At the ωB97M-V/C-PCM//B3LYP-D4 level, Si–O bond cleavage in Si(OH)F$_2$-OH by HF with H$_3$O⁺ in aqueous solution (3 extra explicit H2O, [preassociated etchant] = 1 M, associative mechanism) (remark: this method missed its lab check) shows a free energy of the product complex with respect to the isolated reactants at 25 °C of 37.7 kJ mol⁻¹.

According to ωB97M-V/SMD//B3LYP-D4, the aqueous cleavage of the Ga-O bond of Ga(OH)2(H2O)-OGa(OH)2(H2O) (a cluster model of Ga2O3) by NH2OH (by its O) (3 further explicit waters, etchant at 1 mol/L, a path on which the metal first binds the new group) (remark: this method missed its lab check; includes the metal's uptake of water; the metal may hold too few waters; forms with a further bridge, which can be much lower, were left out) has a free energy of the product complex with respect to the isolated reactants at 25 °C of 7.4 kJ mol⁻¹.

According to PBE0-D3(BJ)/SMD//B3LYP-D4, the aqueous cleavage of the Si-Si bond of SiH3-SiH3 (a cluster model of silicon) by OH⁻ with N(CH3)4⁺ (3 extra explicit H2O, [preassociated etchant] = 1 M, associative mechanism) (remark: this method missed its lab check) has a free energy of the product complex with respect to the isolated reactants at 25 °C of -59.5 kJ mol⁻¹.

According to DLPNO-CCSD(T)/CBS//B3LYP-D4 plus ωB97M-V/SMD solvation, NH$_3$-induced Si–Si bond scission in the silicon model cluster Si(OH)$_3$–SiH$_3$ in the aqueous phase (3 additional explicit H₂O, etchant at 1 mol L⁻¹, associative reaction path) (remark: this method missed its lab check) has a free energy of the product complex with respect to the isolated reactants at 25 °C of -62.9 kJ mol⁻¹.

According to r2SCAN-D4/SMD//B3LYP-D4, the aqueous cleavage of the Ge-O bond of GeCl(OH)2-OGeH3 (a cluster model of GeO2) by HF (3 further explicit waters, etchant at 1 mol/L, associative path) (remark: this method missed its lab check) has a free energy of the product complex with respect to the isolated reactants at 25 °C of 2.7 kJ mol⁻¹.

According to ωB97M-V/SMD//B3LYP-D4, the aqueous cleavage of the Sn-O bond of Sn(OH)3-OSn(OH)3 (a cluster model of SnO2) by HO2⁻ (keeping its O-O bond) (3 further explicit waters, etchant at 1 mol/L, a path on which the metal first binds the new group) (remark: this method missed its lab check; includes the metal's uptake of water; the metal may hold too few waters; forms with a further bridge, which can be much lower, were left out) has a free energy of the product complex with respect to the isolated reactants at 25 °C of -94.8 kJ mol⁻¹.

At the r2SCAN-D4/SMD//B3LYP-D4 level, the aqueous cleavage of the Si-O bond of Si(OSiH3)(OH)F-OSiH3 (a cluster model of SiO2) by water (3 further explicit waters, in pure water, associative path) (remark: this method missed its lab check) shows a free energy of the product complex with respect to the isolated reactants at 25 °C of 13.0 kJ mol⁻¹.

At the r2SCAN-D4/SMD//B3LYP-D4 level, the aqueous cleavage of the Si-Si bond of Si(OH)3-SiH3 (a cluster model of silicon) by NH2O⁻ (3 further explicit waters, etchant at 1 mol/L, associative path) (remark: this method missed its lab check) shows a free energy of the product complex with respect to the isolated reactants at 25 °C of -113.7 kJ mol⁻¹.

According to ωB97M-V/SMD//B3LYP-D4, hydrolytic Si–O cleavage facilitated by aqueous H$_2$PO$_4$⁻ in a Si(OH)$_3$-OSiH$_3$ cluster representing SiO$_2$ (3 additional explicit H₂O, etchant at 1 mol L⁻¹, associative reaction path) (remark: this method missed its lab check) has a free energy of the product complex with respect to the isolated reactants at 25 °C of 26.3 kJ mol⁻¹.

According to ωB97M-V/C-PCM//B3LYP-D4, the Si(OH)3-NHSi(OH)3 + H2O reaction in aqueous solution (Si–N cleavage, silicon nitride cluster model) (associative reaction in pure water with 3 more waters included explicitly) (remark: this method missed its lab check) has a free energy of the product complex with respect to the isolated reactants at 25 °C of -27.6 kJ mol⁻¹.

At the ωB97M-V/C-PCM//B3LYP-D4 level, the aqueous cleavage of the Ta-O bond of TaO(OH)2-OTaO(OH)2 (a cluster model of Ta2O5) by HF (3 further explicit waters, etchant at 1 mol/L, a path on which the metal first binds the new group) (remark: this method missed its lab check; includes the metal's uptake of water; the metal may hold too few waters; forms with a further bridge, which can be much lower, were left out) shows a free energy of the product complex with respect to the isolated reactants at 25 °C of -119.6 kJ mol⁻¹.

At the r2SCAN-D4/SMD//B3LYP-D4 level, the aqueous cleavage of the Si-N bond of Si(NHSiH3)2(OH)-NHSiH3 (a cluster model of silicon nitride) by water (helped by ethylenediamine) (3 further explicit waters, etchant at 1 mol/L, associative path) (remark: this method missed its lab check) shows a free energy of the product complex with respect to the isolated reactants at 25 °C of -17.1 kJ mol⁻¹.

According to LC-ωPBE-D3(BJ)/SMD//B3LYP-D4, the aqueous cleavage of the Si-N bond of SiF3-NHSiH3 (a cluster model of silicon nitride) by HF with H3O⁺ (3 further explicit waters, etchant at 1 mol/L, its parts already together, associative path) (remark: this method missed its lab check; a structure keeps a stray imaginary mode) has a free energy of the product complex with respect to the isolated reactants at 25 °C of -65.8 kJ mol⁻¹.

According to LC-ωPBE-D3(BJ)/SMD//B3LYP-D4, the aqueous Si(OH)$_2$F-OSi(OH)$_3$ + HF + H$_3$O⁺ reaction (Si–O cleavage, SiO$_2$ cluster model) (3 extra explicit H2O, [preassociated etchant] = 1 M, associative mechanism) (remark: this method missed its lab check) has a free energy of the product complex with respect to the isolated reactants at 25 °C of 24.7 kJ mol⁻¹.

At the ωB97M-V/C-PCM//B3LYP-D4 level, the aqueous cleavage of the Al-O bond of Al(OH)2(H2O)-OSi(OH)3 (a cluster model of a silicate of Al) by HO2⁻ (keeping its O-O bond) (3 further explicit waters, etchant at 1 mol/L, a path on which the metal first binds the new group) (remark: this method missed its lab check; includes the metal's uptake of water; the metal may hold too few waters; forms with a further bridge, which can be much lower, were left out) shows a free energy of the product complex with respect to the isolated reactants at 25 °C of -54.5 kJ mol⁻¹.

At the r2SCAN-D4/SMD//B3LYP-D4 level, aqueous-phase scission of the silicon–oxygen bond in Si(OSiH$_3$)$_2$(OH)-OH (a molecular model for SiO$_2$) by HF (3 additional explicit H₂O, etchant at 1 mol L⁻¹, associative reaction path) (remark: this method missed its lab check) shows a free energy of the product complex with respect to the isolated reactants at 25 °C of 2.3 kJ mol⁻¹.

According to DLPNO-CCSD(T)/CBS//B3LYP-D4 plus ωB97M-V/SMD solvation, the cleavage of the Si–Ge bond by aqueous HF$_2$⁻ in the Si(GeH$_3$)(OH)$_2$-GeH$_3$ cluster model of SiGe (3 additional explicit H₂O, etchant at 1 mol L⁻¹, associative reaction path) (remark: this method missed its lab check) has a free energy of the product complex with respect to the isolated reactants at 25 °C of -87.9 kJ mol⁻¹.

According to ωB97M-V/C-PCM//B3LYP-D4, the aqueous cleavage of the Si-N bond of SiF3-N(SiH3)2 (a cluster model of silicon nitride) by HF with H3O⁺ (3 further explicit waters, etchant at 1 mol/L, its parts already together, associative path) (remark: this method missed its lab check) has a free energy of the product complex with respect to the isolated reactants at 25 °C of -33.5 kJ mol⁻¹.

According to ωB97M-V/C-PCM//B3LYP-D4, Si-Si bond cleavage in SiH$_2$(OH)-Si(SiH$_3$)$_3$ (a cluster model of silicon) by HF$_2$⁻ in aqueous solution (3 additional explicit H₂O, etchant at 1 mol L⁻¹, associative reaction path) (remark: this method missed its lab check) has a free energy of the product complex with respect to the isolated reactants at 25 °C of -95.0 kJ mol⁻¹.

At the LC-ωPBE-D3(BJ)/SMD//B3LYP-D4 level, the cleavage of the Ge–Si bond by aqueous OH⁻ in the Ge(SiH$_3$)$_2$F-SiH$_3$ cluster model of SiGe (3 additional explicit H₂O, etchant at 1 mol L⁻¹, associative reaction path) (remark: this method missed its lab check) shows a free energy of the product complex with respect to the isolated reactants at 25 °C of -11.3 kJ mol⁻¹.

According to r2SCAN-D4/SMD//B3LYP-D4, the rupture of the Sn–O linkage of Sn(OH)$_3$–OSi(OH)$_3$ (a molecular model of tin silicate) on reaction with HCl in water (3 additional explicit water molecules, 1 M preassociated etchant, incoming ligand binds to the metal first) (remark: this method missed its lab check; includes the metal's uptake of water; the metal may hold too few waters; forms with a further bridge, which can be much lower, were left out) has a free energy of the product complex with respect to the isolated reactants at 25 °C of -71.7 kJ mol⁻¹.

According to ωB97M-V/SMD//B3LYP-D4, the SiH(OH)$_2$–OSiH$_3$ + H$_3$PO$_4$ reaction in water (Si–O cleavage, cluster model of hydrogen silsesquioxane) (3 additional explicit H₂O, etchant at 1 mol L⁻¹, associative reaction path) (remark: this method missed its lab check) has a free energy of the product complex with respect to the isolated reactants at 25 °C of 29.9 kJ mol⁻¹.

According to ωB97M-V/C-PCM//B3LYP-D4, the aqueous cleavage of the Si-Ge bond of SiH2(GeH3)-GeH3 (a cluster model of SiGe) by F⁻ (3 further explicit waters, etchant at 1 mol/L, associative path) (remark: this method missed its lab check) has a free energy of the product complex with respect to the isolated reactants at 25 °C of -16.8 kJ mol⁻¹.

At the ωB97M-V/C-PCM//B3LYP-D4 level, SiH-Si bond cleavage on model Si(100) (under the dimer of a Si9 cage, H caps, etchant: OH⁻, solvent: water) (3 additional explicit H₂O, etchant at 1 mol L⁻¹, associative reaction path) (remark: this method missed its lab check) shows a free energy of the product complex with respect to the isolated reactants at 25 °C of -63.0 kJ mol⁻¹.

According to LC-ωPBE-D3(BJ)/SMD//B3LYP-D4, Ge-Ge scission by OH⁻(aq) (Ge model cluster: Ge(GeH$_3$)$_2$(OH)-GeH$_3$) (3 additional explicit H₂O, etchant at 1 mol L⁻¹, associative reaction path) (remark: this method missed its lab check) has a free energy of the product complex with respect to the isolated reactants at 25 °C of 22.4 kJ mol⁻¹.

At the LC-ωPBE-D3(BJ)/SMD//B3LYP-D4 level, attack by HF$_2$⁻(aq) on the SiON model cluster Si(NH$_2$)$_3$-OSiH$_3$ with rupture of the Si–O bond (3 additional explicit H₂O, etchant at 1 mol L⁻¹, associative reaction path) (remark: this method missed its lab check) shows a free energy of the product complex with respect to the isolated reactants at 25 °C of -6.4 kJ mol⁻¹.

According to r2SCAN-D4/SMD//B3LYP-D4, SiF-Si bond cleavage on model Si(100) (under the dimer of a Si9 cage, H caps, etchant: OH⁻, solvent: water) (3 additional explicit H₂O, etchant at 1 mol L⁻¹, associative reaction path) (remark: this method missed its lab check) has a free energy of the product complex with respect to the isolated reactants at 25 °C of -109.2 kJ mol⁻¹.

At the LC-ωPBE-D3(BJ)/SMD//B3LYP-D4 level, the aqueous Si(OSiH$_3$)(OH)F-OSiH$_3$ + HF + H$_3$O⁺ reaction (Si–O cleavage, SiO$_2$ cluster model) (3 extra explicit H2O, [preassociated etchant] = 1 M, associative mechanism) (remark: this method missed its lab check) shows a free energy of the product complex with respect to the isolated reactants at 25 °C of 30.2 kJ mol⁻¹.

According to LC-ωPBE-D3(BJ)/SMD//B3LYP-D4, the aqueous cleavage of the Si-O bond of Si(C2H5)(OH)2-OSiH3 (a cluster model of a low-k film or a silane's monolayer) by HF with H3O⁺ (3 extra explicit H2O, [preassociated etchant] = 1 M, associative mechanism) (remark: this method missed its lab check) has a free energy of the product complex with respect to the isolated reactants at 25 °C of 17.1 kJ mol⁻¹.

According to LC-ωPBE-D3(BJ)/SMD//B3LYP-D4, the cleavage of the Hf–O bond by aqueous HF$_2$⁻ in the Hf(OH)$_3$-OHf(OH)$_3$ cluster model of HfO$_2$ (no further explicit waters, etchant at 1 mol/L, a path on which the metal first binds the new group) (remark: this method missed its lab check; includes the metal's uptake of water; the metal may hold too few waters; with so few waters the separated reactants lie too high, so the etchant seems too reactive; forms with a further bridge, which can be much lower, were left out) has a free energy of the product complex with respect to the isolated reactants at 25 °C of -64.8 kJ mol⁻¹.

According to DLPNO-CCSD(T)/CBS//B3LYP-D4 plus ωB97M-V/SMD solvation, the cleavage of the Si–O bond by aqueous HF$_2$⁻ in the Si(OSiH$_3$)F$_2$-OSiH$_3$ cluster model of SiO$_2$ (3 additional explicit H₂O, etchant at 1 mol L⁻¹, associative reaction path) (remark: this method missed its lab check) has a free energy of the product complex with respect to the isolated reactants at 25 °C of -6.0 kJ mol⁻¹.

According to ωB97M-V/C-PCM//B3LYP-D4, the B(OH)$_2$-OSi(OH)$_3$ + H$_2$SO$_4$ reaction in water (B–O cleavage, borosilicate glass cluster model) (3 extra explicit H2O, [preassociated etchant] = 1 M, associative mechanism) (remark: this method missed its lab check) has a free energy of the product complex with respect to the isolated reactants at 25 °C of 35.1 kJ mol⁻¹.